Simulation summary

Compound  Symmetry  Case  Theory  Ionization potential (IP) [eV]
Ge₂TeS  -  sheet  PBE0@PBE  5.06
Pb₂STe(11-20) slab  #166  4.4 Å thick film  DFT-LDA  4.94
monoclinic gallia(100) slab  -  17.9 Å thick film  revPBE+D3(BJ)  7.00
zirconium titanate(100) slab  #119  3.9 Å thick film  HSEsol  8.35